Computed values

TaWN2 in Pmn21 by LAK -> D(E) averaged from about 0.2 eV below to about 0.2 eV above EF 0.458 states/eV per atom